{"compound": "Li single atom on freestanding graphene with a V6 hole (one C6 ring removed) edged by 6 substitutional N atoms", "system": "where it lands", "method": "r2SCAN+rVV10", "net Bader charge of Li [e]": 0.94, "Hirshfeld spin moment of Li [μB]": 0.00, "net spin moment [μB]": 0, "shortest lithium–nitrogen distance [Å]": 2.13}
{"compound": "a-In–Ga–Zn–O with cation ratio In:Ga:Zn = 1:1:2", "system": "In atom (bonded to 6 O; 3.42 Å from the defect) at an O vacancy holding two H (charge 0; as two H on metals; the missing O was bonded to 2 In and 2 Zn; nearest metals Zn at 2.1 Å, Zn at 2.2 Å, In at 2.2 Å, In at 2.5 Å and Zn at 3.5 Å)", "method": "HSE06 on r2SCAN geometries", "remark": "such values missed their lab check, which had only other elements; a learned potential made the glass", "indium-115 quadrupolar coupling C_Q [MHz]": -129}